Calculated properties

r2SCAN+rVV10 run on fluorinated anatase TiO2(101), with 5.2 terminal F and 5.2 bridging F per nm², surface F atom (bonded to Ti, and to Mo of the adsorbate; level with the adsorbate-free surface's top heavy atom) beside reacted MoO2Cl2 (turned into Cl2FMoO2 (with F from the slab, on F and Ti)), adsorbed at an areal density of 0.86/nm² (remark: other products may be lower) finished: d(F–Ti) = 1.85 Å, bond length between surface F and adsorbate Mo = 2.38 Å
r2SCAN+rVV10 run on (0001) face of ruthenium with 25% of its hcp hollows filled by oxygen in a 2×2 superstructure, F atom (bonded to Ti; one of 2 alike) of intact adsorbed TiF4, adsorbed at an areal density of 0.99/nm² (remark: a bond of the surface opens) finished: d(F–Ti) = 1.79 Å, Δz above the uppermost heavy atom of the adsorbate-free surface = 1.8 Å